[DFT-PBEsol] ordered W0.8Mo0.2 (R-3m), (0001) facet, 13.6-Å-thick slab: mean density of states in a window of roughly ±0.2 eV centred on E_F = 0.564 states/eV per atom
[DFT-PBE] Sr-122, (101)-oriented slab, thickness ≈ 8 Å (remark: doubtful): mean density of states in a window of roughly ±0.2 eV centred on E_F = 0.899 states/eV per atom
[DFT-PBE] MnNbAs2 (P-3m1), (10-10) facet, 9.3-Å-thick slab: mean density of states in a window of roughly ±0.2 eV centred on E_F = 0.746 states/eV per atom, spin polarization near E_F = -33.75 %, highest spin magnetic moment among all atomic sites = 3.289 μB
[DFT-PBE] Pt3Ge2 (Cmcm), (100) facet, 7.1-Å-thick slab: mean density of states in a window of roughly ±0.2 eV centred on E_F = 0.478 states/eV per atom
[LDA (VWN)] O3-LiMoO2, (11-20) facet, 8.3-Å-thick slab: mean density of states in a window of roughly ±0.2 eV centred on E_F = 0.341 states/eV per atom
[DFT-PBE] Mn2SiGe (P21), (100) surface, 4.6 Å film: mean density of states in a window of roughly ±0.2 eV centred on E_F = 0.661 states/eV per atom, spin polarization near E_F = -10.81 %, highest spin magnetic moment among all atomic sites = 2.765 μB
[DFT-PBE] copper(II) sulfide (Cmcm), (001) facet, 5.3-Å-thick slab: mean density of states in a window of roughly ±0.2 eV centred on E_F = 0.971 states/eV per atom
[DFT-PBEsol] rock-salt indium nitride (Fm-3m), (001) facet, 14.1-Å-thick slab: mean density of states in a window of roughly ±0.2 eV centred on E_F = 0.085 states/eV per atom
[PW91] NaBi, (110) film, about 12 Å thick ({100} on the underlying cubic axes) (remark: doubtful): mean density of states in a window of roughly ±0.2 eV centred on E_F = 0.532 states/eV per atom
[PBEsol+U] rutile vanadium dioxide (P42/mnm): mean density of states in a window of roughly ±0.2 eV centred on E_F = 0.548 states/eV per atom, spin polarization near E_F = 100 %, highest spin magnetic moment among all atomic sites = 1.179 μB
[DFT (LDA)] RuNiSi4 (P4/mmm): mean density of states in a window of roughly ±0.2 eV centred on E_F = 0.350 states/eV per atom
[DFT-r2SCAN] Nb2MoCN2 (P-6m2), (11-20) facet, 7.4-Å-thick slab: mean density of states in a window of roughly ±0.2 eV centred on E_F = 0.557 states/eV per atom
[vdW-DF-C09] ZrSeTe (P3m1), nanosheet, 2-layer-thick film: mean density of states in a window of roughly ±0.2 eV centred on E_F = 0.225 states/eV per atom
[PBEsol+U] YCu2Er (Fm-3m): mean density of states in a window of roughly ±0.2 eV centred on E_F = 0.569 states/eV per atom, mean magnitude of the group velocity on the Fermi surface = 4.308 10⁵ m/s, spin polarization near E_F = -4.67 %, highest spin magnetic moment among all atomic sites = 2.972 μB
[DFT-PBE] 1T-rhodium ditelluride (P-3m1), (10-10) facet, 6.8-Å-thick slab (remark: doubtful): mean density of states in a window of roughly ±0.2 eV centred on E_F = 0.409 states/eV per atom
[DFT-PBE] W2MoGe2Si4 (Imm2), (010) facet, 19.6-Å-thick slab: mean density of states in a window of roughly ±0.2 eV centred on E_F = 0.403 states/eV per atom
[AM05] PtAgCu3 (R3m): mean density of states in a window of roughly ±0.2 eV centred on E_F = 0.342 states/eV per atom
[DFT (LDA)] CoAuAl3 (P3m1), (11-20) surface, 4.1 Å film: mean density of states in a window of roughly ±0.2 eV centred on E_F = 0.665 states/eV per atom
[WC] rock-salt titanium nitride: mean density of states in a window of roughly ±0.2 eV centred on E_F = 0.416 states/eV per atom, mean magnitude of the group velocity on the Fermi surface = 7.157 10⁵ m/s
[DFT-PBE] Ca3Cu2O4Cl2 (I4/mmm), (101) facet, 7.6-Å-thick slab: mean density of states in a window of roughly ±0.2 eV centred on E_F = 0.420 states/eV per atom
[DFT-PBEsol] Mn2NiZn (P4/mmm), (110) facet, 4.1-Å-thick slab: mean density of states in a window of roughly ±0.2 eV centred on E_F = 0.659 states/eV per atom, spin polarization near E_F = -23.79 %, highest spin magnetic moment among all atomic sites = 3.503 μB
[DFT-PBE] WC-type niobium nitride, (11-20) facet, 10.3-Å-thick slab: mean density of states in a window of roughly ±0.2 eV centred on E_F = 0.477 states/eV per atom
[DFT (LDA)] TaWMo (Fmm2), (010) facet, 6.9-Å-thick slab: mean density of states in a window of roughly ±0.2 eV centred on E_F = 0.976 states/eV per atom
[DFT (LDA)] NaCl-type hafnium carbide, (001) facet, 9.3-Å-thick slab: mean density of states in a window of roughly ±0.2 eV centred on E_F = 0.157 states/eV per atom